TiMo2Nb3C3 [R3, no. 146] by DFT (PBEsol) -> elastic stiffness constant C33 440.2 GPa, elastic stiffness constant C44 79.72 GPa, ν_VRH 0.293, polycrystalline longitudinal elastic wave velocity vl 7.062 km s⁻¹, shear sound speed (polycrystalline) 3.819 km s⁻¹, Debye temperature from elastic constants 538.9 K